DFT results

According to SevenNet-0 (machine-learned potential), the (0 1 0) surface plane of CoAuSi2 (cobalt gold silicide) [Pmc21] (12.0 Å film) has a γ_surf of 0.9 J/m².
At the DFT-PBEsol level, InGaZnO4 [R3m] shows a volume of 12 Å^3/atom.
At the DFT-PBEsol level, scandium aluminate perovskite shows a calculated Eg (direct) of 4.728 eV.
According to DFT (LDA), Ga2AlAs3 (gallium aluminum arsenide) [Cmc21] has a calculated band gap of 0.7 eV.